Calculated properties

With PBE, we obtain for RuAg2 (Fm-3m, cubic) a net magnetization of 0.63 Bohr magnetons per atom.